Calculated properties

| Crystal | Space group | Theory | Remark | Result |
|---|---|---|---|---|
| YInGa4Al2N8 | Pm | DFT (PBE) | - | harmonic mean of the directional hole effective masses 0.866 m₀ |
| In4Al4P4Sb3As | Cm | DFT (PBE) | doubtful: it includes the strain energy of another functional's geometry | formation enthalpy -0.2 eV per atom |